1. Ru2CoAl2 (I4/mmm), (001) surface, 21.1 Å film: HISS density of states within about 0.2 eV of the Fermi level 0.239 states/eV per atom, spin polarisation near the Fermi level 12.94 %, largest spin moment on one atom 2.441 μB